Calculated properties

According to HSE06, tetragonal ordered In0.5Ga0.5BN2 (space group I-42m) (+1.6% strain along [001], no Poisson relaxation) has a theoretical Eg (direct) of 3.122 eV. At the HSE06 level, orthorhombic InGa2Al3P6 (space group Pmm2) shows a theoretical Eg (direct) of 2.049 eV. At the QSGW level, tetragonal AlB2N3 (space group I-4m2) (12 GPa) shows a theoretical Eg (direct) of 5.934 eV. According to HSE06, hexagonal ordered Ge0.25Si0.75 (space group P-6m2) has a theoretical Eg (direct) of 1.401 eV.